Calculated properties

1. HfF4(100), ligand transfer F* + SiBr4 → Br* + SiFBr3, which hands Br to a top Hf atom (originally bonded to 6 F), 1.52 nm² cell: rev-vdW-DF2//r2SCAN+rVV10 (remark: not checked against measurements) initial-state adsorption energy E_ads (negative values indicate binding) -0.38 eV, ΔE_rxn (separated reactants → adsorbed products, before desorption) -0.41 eV, energy of the separated products relative to the separated reactants, in the most stable surface configuration found -0.21 eV
2. β-Si3N4(10-10) with 4.5 NH2 and 4.5 NH per nm², after replacing 1.5 NH2 per nm² by Br, 1.32 nm² cell: HSE06//r2SCAN+rVV10 vacuum-level shift ΔE_vac from the unmodified surface, with the slab-interior potential as reference 0.68 eV
3. oxygen-doped c-BN (F-43m) (O on 1.56% of N sites, 1.3×10²¹ O atoms per cm³), periodic array of neutral dopants, at the undoped r2SCAN lattice, no spin-orbit coupling: HSE06 on r2SCAN geometries (remark: not checked against measurements) free-electron density normalized to the dopant density (n/N_dop) 1, theoretical intrinsic band gap of the host material 5.786 eV
4. reaction SiHCl3* → SiCl3* + H* on Si-terminated tetragonal MoSi2(112) precovered with 3.6 (Cp) per nm², 1.65 nm² cell: r2SCAN+rVV10//rev-vdW-DF2 (remark: the same calculation in rev-vdW-DF2 missed its lab check on clean surfaces' barriers; the barrier may be too high, as the path starts above the reactants' lowest state; the layer rearranges into a higher form than its reference, and a lower one may exist; the search may have missed a lower arrangement of the layer; the barrier may be too low, as DFT didn't follow the whole path) transition-state energy relative to the adsorbed reactant 1.93 eV, TS energy vs. gas-phase reactant 1.56 eV
5. O vacancy in the vicinity of the a-Al2O3/a-ZrO2 interface, 2.0 Å into the amorphous ZrO2 from interface 1, at a site bonded to 3 Zr: HSE06 hybrid DFT (remark: one site in one model; a metastable level; the glass itself may hold the carrier; a nearby site is lower; a lower state of another sort isn't counted; this method missed its lab check) (+1/0) charge transition level above the a-ZrO2 VBM 4.21 eV, E_C − E_t (+1/0, a-ZrO2) 0.86 eV, (+1/0) charge transition level above the a-Al2O3 VBM 4.25 eV, E_C − E_t (+1/0, a-Al2O3) 1.19 eV
6. aqueous cleavage of the Ge-O bond of Ge(GeH3)3-OGeH3 (a cluster model of germanium's native oxide) by HF with H3O⁺, 3 further explicit waters, etchant at 1 mol/L, its parts already together, associative path: ωB97M-V/SMD//B3LYP-D4 (remark: this method missed its lab check; no saddle was found, so a constrained structure stands in for it) ΔE_elec of the Ge–O bond-breaking transition state TS2 vs. separated reactants -65.2 kJ/mol
7. V_O point defect at the 180° DW on (010) in o-HfO2 (Pca2_1), with the tetragonal pattern reversed and the polar layers in register, which is locally Pbca, at -2% biaxial strain across the polar axis, charge +2, defect at (0.25, 0.75, 0.25) of the non-polar parent's cell, 3-fold O site, one defect per 52 Å² of wall, wall moving with oxygen crossing the cation plane: PBEsol on r2SCAN+rVV10 geometries (remark: not checked against measurements) domain-wall propagation barrier in the absence of the defect, at equal wall area 0.724 eV
8. In-Ga-Zn oxide (amorphous, 3:1:1 metal atomic ratio), O atom (bonded to 2 In and 1 Ga; 2.43 Å from the defect) at interstitial H (charge -1; as a hydroxyl; nearest metals Zn at 2.4 Å, In at 2.6 Å, Ga at 2.6 Å, In at 2.7 Å and In at 2.9 Å): r2SCAN meta-GGA (remark: not checked against measurements; a learned potential made the glass; metals trap two of the electrons, and in HSE06 such forms are almost never as stable as charge +1; includes a lasting rearrangement of the glass; without the cell's charged background, about 0.2 eV higher per unit of positive charge; with the core hole its sign may differ) initial-state contribution to the O 1s binding energy shift from the average over O atoms in the defect-free film 0.08 eV, O 1s binding energy shift in the initial-state approximation, relative to the same atom without the defect 0.11 eV
9. gaseous TeMePh, name: methyl(phenyl)tellurium: binary-encounter-Bethe (BEB) theory on G0W0 levels//ωB97X-D3(BJ) (remark: not checked against measurements) electron energy at the ionization cross section maximum 65 eV
10. hexagonal NbN (space group P-6m2), one C atom captured by the N monovacancy: r2SCAN meta-GGA (remark: not checked against measurements) log10 of the vacancy concentration per host atom required to trap 50% of the C at 100 °C -108.5, log10 of the vacancy concentration per host atom required to trap 50% of the C at 400 °C -60.0, log10 of the vacancy concentration per host atom required to trap 50% of the C at 800 °C -37.5
11. a-InGaZnO4 (cooling rate 270 K/ps), In atom (neighbours O at 2.00, 2.05 and 2.23 Å; nearest metal In at 3.07 Å; 2.52 Å from the defect) with the most spin in its sphere at an O vacancy holding one H (charge 0; as H on metal; the missing O was bonded to 1 In and 3 Zn; nearest metals Zn at 1.9 Å, Zn at 2.1 Å, Zn at 2.3 Å, In at 2.5 Å and Ga at 3.7 Å): HSE06 on r2SCAN geometries (remark: not checked against measurements; a learned potential made the glass; the structure isn't a minimum in HSE06; this method's Ga and In couplings were 30 to 70% too small in two measured radicals; the isotropic part lacks core polarization; this form is never the stable one in HSE06) a_iso(¹¹⁵In) 5482 MHz, ¹¹⁵In HFCC (smallest-magnitude principal component) 5372 MHz, ¹¹⁵In A-tensor principal value (middle by absolute value) 5377 MHz, ¹¹⁵In A-tensor principal value (largest by absolute value) 5696 MHz
12. O vacancy–F complex in the interface region of SiO2 on Si(001), model no. 3, 5.6 Å into the amorphous SiO2 from interface 1: HSE06 hybrid DFT (remark: one site in one model; not checked against measurements) F binding energy, E_F at the top of the Si valence band, reference interstitial F 5.2 Å into amorphous SiO2, positive when bound 2.94 eV, F dissociation energy to an interstitial site 5.2 Å into a-SiO2, E_F at the silicon midgap (positive if bound) 1.81 eV, F passivation (binding) energy vs. interstitial F at 5.2 Å depth in amorphous SiO2, E_C − E_F = 0 in Si, positive if bound 0.80 eV
13. HfSi2 (space group Cmcm), free-standing 0.82 nm diameter [001] nanowire, 12 atoms per repeat, as Hf4Si8, 300 K, current along the wire: PBEsol on rescaled r2SCAN geometries (remark: not checked against measurements; functionals differ widely on its moments) ballistic conductance for a Fermi level shift of -0.2 eV 2.53 G₀, ballistic conductance for a Fermi level shift of -0.1 eV 3.14 G₀, ballistic conductance for a Fermi level shift of +0.1 eV 3.45 G₀, ballistic conductance for a Fermi level shift of +0.2 eV 4.19 G₀
14. Si3N4 on polar Al0.25Ga0.75N surfaces, Si atom (bonded to 3 N at 1.79 to 1.86 Å and 1 Ga at 2.47 Å; 1.6 Å from the defect's centre; 0.8 Å into the amorphous Si3N4 from the interface at the N face (000-1) of Al0.25Ga0.75N) at an N vacancy (charge -1; 0.8 Å into the Al0.25Ga0.75N from the interface at the N face (000-1) of Al0.25Ga0.75N) in a stack: HSE06 ΔSCF (remark: atoms' shifts narrowly missed their lab check; one small model of the interface; the frozen core made Si's shifts 12% too large in test molecules) Si 2p BE shift (reference: mean peak position inside the amorphous Si3N4, defect absent) -0.99 eV
15. Pd2Si (space group P-62m), Co migration by the vacancy mechanism, on Pd's site, paired with a vacancy of Pd: r2SCAN meta-GGA net Bader charge of the Co atom in the transition state 0.28 e, magnetic moment of Co at the transition state 1.70 μ_B, saddle-point relaxation volume 0.8 Å³, closest Co-Si contact in the saddle-point configuration 2.40 Å, closest Co-Pd contact in the saddle-point configuration 2.64 Å
16. F impurity at the (10-13) symmetric tilt boundary with [1-210] tilt axis in hexagonal close-packed Ru, most stable site, one solute atom per 0.67 nm²: r2SCAN meta-GGA d_min(F-Ru) at the F solute 2.07 Å, Q_Bader(F solute) -0.70 e, Voronoi cell volume of the F solute 14.5 Å³
17. 4H-SiC, interstitial O atom paired with a Cl dopant on a C site, 4H polytype, charge +1, Cs symmetry, local vibrational mode: the only one, an asymmetric Si-O-Si stretch: r2SCAN meta-GGA (remark: the structure may be metastable in r2SCAN; may depend on the cell's size and k-points) kinetic energy distribution (KED) fraction for the O atom in the defect 0.70, fraction of the mode's kinetic energy on a Si atom 1.64 Å from the defect's O atom (larger fraction of 2 such atoms) 0.07, kinetic energy fraction of the mode localized on the smaller contributor of the 2 Si neighbors at 1.64 Å from the defect O 0.07, inclination to the c axis of the motion of the oxygen atom in the defect 90 deg
18. N2H4 on Ir(100): rev-vdW-DF2 (remark: this method missed its lab check on binding energies) ΔG of adsorption at 200 °C and a pressure of 10 Pa, harmonic adsorbate model -0.63 eV, ΔG of adsorption at 300 °C and a pressure of 10 Pa, harmonic adsorbate model -0.37 eV, ΔG of adsorption at 400 °C and a pressure of 10 Pa, harmonic adsorbate model -0.11 eV
19. wurtzite GaN (space group P63mc), B on Ga's site next to Fe on Ga's site, in its lowest form at each charge: r2SCAN meta-GGA (remark: not checked against measurements) (+/0) donor level above the valence band 0.08 eV, pressure coefficient of the (+1/0) charge transition level with respect to the valence band edge -28 meV/GPa, linear pressure coefficient of E_CBM − ε(+1/0) 64 meV/GPa
20. SiH3Cl adsorbed on the Si-terminated (111) face of CoSi2 after preadsorption of 6.3 CH2CHCH2 species per nm², 1.12 nm² cell: RPBE//rev-vdW-DF2 (remark: the same calculation in rev-vdW-DF2 missed its lab check on clean surfaces; the surface itself rearranges; the search may have missed a lower arrangement of the layer) adsorption energy, with more negative values meaning stronger binding 0.14 eV, ΔE_ads relative to the clean surface (positive = weaker adsorption) 0.00 eV
21. alpha-Al2O3, Mg dopant on an Al site paired with a Ge dopant on an Al site, charge -1, spin 1/2, about C3 symmetry, nucleus: O with 4 Al at 1.83 to 2.00 Å, 4.22 Å from the atom with the most spin, mean of 3 alike: r2SCAN on HSE06 geometries (remark: this charge is never the stable one) oxygen-17 quadrupole coupling constant (QCC) 2.08 MHz, Voronoi spin population of the atom 0.006 electrons
22. indium gallium oxide (amorphous, 2 In per 1 Ga), O atom (neighbours Ga at 1.80 Å (which has 4 O), Ga at 1.82 Å (4 O), In at 2.20 Å (6 O); 2.54 Å from the defect) at an O vacancy (charge +2; the missing O was bonded to 1 In and 2 Ga; nearest metals Ga at 2.6 Å, In at 2.7 Å, In at 2.9 Å, Ga at 2.9 Å and Ga at 3.5 Å): LAK with a full core hole on r2SCAN geometries (remark: such values missed their lab check; a learned potential made the glass; includes a lasting rearrangement of the glass) chemical shift of the O K absorption edge onset vs. the same atom with the defect absent -0.64 eV, defect-induced shift of the same atom's O K-edge absorption centroid -0.01 eV
23. zincblende Si0.5Ge0.5 (space group F-43m), Hg dopant on a Si site, an ordered alloy, charge 0, spin 1, about C3v symmetry, nucleus: Hg with 4 Ge at 2.49 to 2.59 Å, part of the defect, 2.59 Å from the atom with the most spin: HSE06 hybrid DFT (remark: the ground state is unsure; the isotropic part lacks core polarization) ¹⁹⁹Hg isotropic hyperfine parameter a -441 MHz, anisotropic ¹⁹⁹Hg hyperfine constant b (A∥ = a + 2b) -69.7 MHz
24. gaseous GaH(NH2), name: amidohydridogallium: G0W0@ωB97X-D3(BJ)//ωB97X-D3(BJ) (remark: not checked against measurements) binding energy of occupied level 7, counted from the highest, with levels of like energy grouped 16.4 eV, binding energy of occupied level 8, counted from the highest, with levels of like energy grouped 25.4 eV, binding energy of occupied level 9, counted from the highest, with levels of like energy grouped 26.2 eV, binding energy of occupied level 10, counted from the highest, with levels of like energy grouped 26.8 eV